Computed values

| crystal | case | theory | remark | result |
|---|---|---|---|---|
| N on O's site with added H near the interface of amorphous HfO2 on amorphous In3GaZn2O8 | 0.5 Å into the amorphous In3GaZn2O8 from interface 1 | DFT-r2SCAN | one site in one model; a metastable level in HSE06; the glass itself may hold the carrier; the passivant doesn't stay bonded at the defect; includes a wider rearrangement of the stack; the same calculation in HSE06 missed its lab check | transition level above valence band of amorphous In3GaZn2O8 (+6/+5) 0.87 eV; transition level above valence band of amorphous In3GaZn2O8 (+3/+2) 0.40 eV; transition level above valence band of amorphous In3GaZn2O8 (+2/+1) 0.18 eV |
| substitutional carbon (C_O) with additional hydrogen near the a-Al<sub>2</sub>O<sub>3</sub>/a-In<sub>3</sub>GaZn<sub>2</sub>O<sub>8</sub> heterointerface | 0.3 Å into the amorphous Al2O3 from interface 1 | HISS | one site in one model; a metastable level in HSE06; the glass itself may hold the carrier; the same calculation in HSE06 missed its lab check | transition level above valence band of amorphous In3GaZn2O8 (0/-1) 2.21 eV |